Compound  Symmetry  System  Method  Remark  Result
Si7Ge4Sn3  Cm  (010) biaxial strain, ε = +3.6%  PET-OMat-S (machine-learned potential)  -  strain energy per atom 25.40 meV/atom; average in-plane normal stress (+ tensile, − compressive) 4.429 GPa
ordered W0.25Mo0.75S2  Pmm2  (010) biaxial strain, ε = -3%  GFN1-xTB (tight binding)  doubtful: it relaxed to a cell whose proportions differ from the given one's by over 8%  strain energy per atom 20.86 meV/atom; average in-plane normal stress (+ tensile, − compressive) -6.675 GPa
Hf2NbN3  P-3m1  +1.5% [0001] uniaxial strain  PBE  doubtful  strain energy per atom 2.474 meV/atom
MgCd2SeTe2  Cm  +1.5% [010] uniaxial strain  r²SCAN+D4  -  strain energy per atom 0.877 meV/atom; axial stress under uniaxial loading (tensile positive) 0.599 GPa